{"formula": "MnRuAuAl", "sg": "F-43m", "xc": "r²SCAN", "magnetic moment per atom [Bohr magnetons per atom]": 1.23}
{"formula": "ScMnCo4", "sg": "F-43m", "case": "on the lattice of YMnCo4", "xc": "OFR2", "magnetic moment per atom [Bohr magnetons per atom]": 1.58}
{"formula": "Y3Co2Ga", "sg": "P4/mmm, no. 123", "xc": "LDA (VWN)", "remark": "doubtful", "magnetic moment per atom [Bohr magnetons per atom]": 0.12}
{"formula": "Ti6SnTe2", "sg": "P-62m, no. 189", "xc": "PBEsol+SOC", "magnetic moment per atom [Bohr magnetons per atom]": 0.10}